At the WC level, rutile molybdenum dioxide (001) [#136] (4.0-Å-thick slab) shows a surface energy of 1.76 J/m².
According to PBEsol, orthorhombic copper germanium selenide (100) (8.0-Å-thick slab) has a surface energy of 0.36 J/m².